Simulation summary

We ran DFT (PBEsol) on the Si<sub>Ga</sub> defect in Fe<sub>2</sub>NiGa in I4/mmm, tetragonal (site fraction 1/9) and found that its substitution energy is -0.83 eV.
When MoPt<sub>3</sub> (100) in I4/mmm, tetragonal (7.7 Å slab) is calculated with mBEEF, the density of states within about 0.2 eV of the Fermi level is 0.774 states/eV per atom.
When the (11-20) surface of HfZrBiSb in P-3m1 (6.2 Å film) is calculated with r2SCAN meta-GGA, the surface energy is 1.16 J/m².
When PtZn<sub>3</sub> (100) in I4/mmm, tetragonal (9.3 Å slab) is calculated with DFT-LDA (remark: doubtful: it includes the strain energy of another functional's geometry), the surface energy is 1.67 J/m².